Simulation summary

At the HSE level, a (110)-cut slab of TiRu2Si (titanium ruthenium silicide) (about 15 Å thick) shows a density of states within about 0.2 eV of the Fermi level of 0.197 states/eV per atom.
At the LDA level, MgCdSn2F12 (magnesium cadmium tin fluoride) (I4/mmm) (remark: doubtful: it includes the strain energy of another functional's geometry) shows an energy of mixing from MgSnF6 and CdSnF6 in the P4/mmm structure of -1.517 meV/atom.
According to r²SCAN, the (010) surface of SrBiO2Cl (P21/m) (6.3 Å film) has an ionization potential of 5.39 eV.
At the GGA-PBEsol level, a (111)-oriented intermetallic Fe3Sn surface (Pm-3m) (4.3 Å film) shows a work function of 4.56 eV.
According to GGA-PBEsol, a tellurium substitutional on magnesium in zinc-blende magnesium selenide (1 in 27) has a calculated widest gap near the Fermi level of 1.176 eV and a calculated gap between filled and empty levels of 1.176 eV. Measurements on undoped MgSe (zinc blende, F-43m) find a band gap of 4.05 eV (300 K).
At the HSE level, a (010)-oriented AgTeSe4 surface (P2/c) (7.9 Å film) (remark: doubtful: it includes the strain energy of another functional's geometry) shows a surface energy of 0.37 J/m2.
According to r2SCAN+rVV10, V2Pt2S3Se5 (Cm) has a largest spin moment on one atom of 1.185 μB.
According to GGA-PBEsol, K2MnH6 (Fm-3m) has a bulk modulus of 16 GPa.
At the HSE level, a neutral nickel-site vacancy (site 3 of 3) in intermetallic Zr2PdNi3In2 (P-4m2) (32-atom cell) shows a density of states within about 0.4 eV of the Fermi level of 0.519 states/eV per atom.
According to r2SCAN+rVV10, NaTl2MnCl6 (sodium thallium manganese chloride) (I4/m) has a calculated widest gap near the Fermi level of 1.297 eV and a calculated gap between filled and empty levels of 0.685 eV.
At the WC level, AgInSeTe (Cc) (remark: doubtful: it includes the strain energy of another functional's geometry) shows a formation energy of -0.25 eV/atom.
At the r2SCAN+rVV10 level, a lead substitutional on platinum in L11 PtCu (R-3m) (1 in 16) shows a density of states within about 0.4 eV of the Fermi level of 0.465 states/eV per atom.
At the r²SCAN level, a bismuth substitutional on selenium (site 1 of 5) in Mg2Cd3Se5 (magnesium cadmium selenide) (Cm) (1 in 15) shows a substitution energy of 3.13 eV.
According to GGA-PBEsol, Ca3NiAl3Si2 (calcium nickel aluminum silicide) (P-62m) has a bulk modulus of 74 GPa.
According to MS0, the (010) surface of W4B3 (C2/m) (7.7 Å film) has a work function of 4.64 eV.
According to SevenNet-0 (machine-learned potential), a magnesium substitutional on tungsten in tungsten diphosphide (WP2) (Cmc21) (1 in 12) has a substitution energy of 0.48 eV.
According to PET-MAD-S 1.6 (machine-learned potential), the (110) surface of Sr2MgSn (Fm-3m) (8.5 Å film) has a surface energy of 0.56 J/m2.
At the r2SCAN+rVV10 level, a (101)-oriented surface of palladium sulfide (PdS) (P42/mmc) (9.1 Å film) shows an electron affinity of 5.22 eV.
According to GGA-PBEsol, Ir2Si (iridium silicide) (Pnma) has a density of states within about 0.4 eV of the Fermi level of 0.481 states/eV per atom.
At the GGA-PBEsol level, intermetallic Li4SrBi2 (R-3m) shows a hole mass (harmonic mean over directions) of 0.171 m_e, a shear modulus (Hill average) of 23.65 GPa, a Young's modulus (Hill average) of 55.63 GPa, an elastic constant C11 of 70.87 GPa and an elastic constant C12 of 11.69 GPa.
According to HSE, a (11-20)-oriented surface of VHf2TaC4 (vanadium hafnium tantalum carbide) (R-3m) (6.3 Å film) has a work function of 3.49 eV.
According to rVV10, IrIBr2 (C2) has a hole mass (harmonic mean over directions) of 1.974 m_e, a shear modulus (Hill average) of 11.79 GPa, a Young's modulus (Hill average) of 30.59 GPa, a highest zone-centre vibration of the computed cell of 197.5 cm⁻¹, an energy of mixing from IrI3 and IrBr3 in the C2/m structure of 9.195 meV/atom and a Poisson's ratio (Hill average) of 0.298.
According to r2SCAN+SOC, a neutral gallium-site vacancy (4-fold site) in Ba2Ga3Al4Ge (barium gallium aluminum germanide) (P-4m2) (40-atom cell, from the pure elements) (remark: doubtful: it includes the strain energy of another functional's geometry) has a formation energy of 1.14 eV.
At the SOGGA level, Ag substituting for Pt (12-fold site) in Pt5InGe (P4/mmm) (1 in 20) (remark: doubtful: it includes the strain energy of another functional's geometry) shows a substitution energy of 0.04 eV.